## Ba3As2O8(01-12) (R-3m) covered by NiAl(110) (Pm-3m)
r²SCAN+rVV10 results
remark: this method failed a lab check: work of separation
work of separation: 0.775 J m⁻²

## PbZrO3(001) (Pbam) covered by SrNbO3(010) (Pnma)
r²SCAN+rVV10 results
remark: this method failed a lab check: work of separation
work of separation: 2.68 J m⁻²

## BaSnO3(100) (Pm-3m) covered by Ag2SeO4(111) (Fddd), coincidence cell 2
r²SCAN+rVV10 results
work of separation: 1.15 J m⁻²
d_min (film–substrate): 2.13 angstrom
interface dipole: 0.266 eV

## Si(110) (Fd-3m) covered by YSi(111) (Cmcm)
r²SCAN+rVV10 results
remark: this method failed a lab check: work of separation
work of separation: 2.36 J m⁻²

## stack of two CrPSe3 monolayers
r²SCAN+rVV10 results
remark: this method failed a lab check: work of separation
work of separation: 0.308 J m⁻²

## I4/mmm TaNi2(001) on Pm-3m KZnF3(100), fit 2
r²SCAN+rVV10 results
remark: this method failed a lab check: work of separation
work of separation: 1.05 J m⁻²

## Pm-3m TbHg(110) on Pm-3m HoHg(110)
r²SCAN+rVV10 results
work of separation: 2.37 J m⁻²
d_min (film–substrate): 3.20 angstrom
contact potential difference (CPD): -0.0654 eV

## P63/mmc La(0001) on Pm-3m ZrRh3(111)
r²SCAN+rVV10 results
work of separation: 3.66 J m⁻²
d_min (film–substrate): 2.48 angstrom
contact potential difference (CPD): -1.17 eV